First-principles data

At the LAK on r2SCAN geometries level, a Ga atom (neighbours O at 1.84, 1.84, 1.86 and 1.90 Å; nearest metal Zn at 3.08 Å; 3.13 Å from the defect) at an O vacancy (charge +2; the missing O was bonded to 1 Ga and 2 Zn; nearest metals Ga at 2.0 Å, Zn at 2.1 Å, Zn at 2.7 Å, Ga at 3.1 Å and Ga at 3.1 Å) in a-InGaZnO4 cooled at a rate of 3 × 10¹² K/s (remark: such values missed their lab check; a learned potential made the glass; the structure isn't a minimum in HSE06; includes a lasting rearrangement of the glass; the sign means little, as η is near 1) shows a quadrupole coupling C_Q of ⁷¹Ga of -10.5 MHz and a field-gradient asymmetry η of 0.94.